Within r2SCAN+rVV10, cesium nickel selenide (Cs2NiSe4) (C2/m) is found to have a formation energy of -0.8 eV/atom.
LiSmB4O8 (P21212) was studied in r2SCAN+rVV10, where its formation energy equals -2.8 eV/atom.
Within r2SCAN meta-GGA, intermetallic TiNiAl (P63/mmc) is found to have a formation energy of -0.5 eV/atom.
lanthanum thorium tin selenide (La2ThSnSe3) (Cc) was studied in r2SCAN+rVV10, where its formation energy equals -1.8 eV/atom.
Within r2SCAN meta-GGA, intermetallic CsSrBi (Pnma) is found to have a formation energy of -0.9 eV/atom.
Within r2SCAN+U, lithium vanadium oxide (Li2V5O12) (P1) is found to have a formation energy of -2.4 eV/atom.
intermetallic HoAu (Pm-3m) was studied in DFT (PBE), where its formation energy equals -0.9 eV/atom.
sodium chromium hydride (NaCrH3) (Pnma) was studied in r2SCAN meta-GGA, where its formation energy equals -0.1 eV/atom.
Within r2SCAN meta-GGA, CuNi4O8 (R-3m) is found to have a formation energy of -0.9 eV/atom.
Within HSE06 hybrid DFT, radium lanthanum protactinium oxide (Ra2LaPaO6) (C2/m) is found to have a formation energy of -3.3 eV/atom.
Within DFT (PBE), antiperovskite Sc3InN is found to have a formation energy of -1.1 eV/atom.
CrSbTe (P21/c) was studied in r2SCAN+rVV10, where its formation energy equals -0.2 eV/atom.
Within DFT (PBE), KMn2SnO6 (Cmcm) is found to have a formation energy of -1.7 eV/atom.
Within DFT (PBE), titanium manganese phosphide (TiMnP) (P-62m) is found to have a formation energy of -1.0 eV/atom.
Within DFT (PBEsol), cesium titanium sulfide (Cs2TiS3) (Cmcm) is found to have a formation energy of -1.4 eV/atom.
potassium nickel fluoride (KNiF5) (P21) was studied in r2SCAN meta-GGA, where its formation energy equals -2.2 eV/atom.